Simulation summary

* Ti-for-Hf substitution in a monoclinic HfO2(010) stack with TiN(001) electrodes on both sides, N = 9.4×10¹³ cm⁻², m-HfO2 site coordinated to 7 O, 3.3 Å from the electrode's outermost plane at interface 1: PBEsol (remark: one site in one model; includes another atom's leaving its site) number of Bader electrons that the electrode gains from the defect -0.11, Bader charge of the Ti atom 2.17 e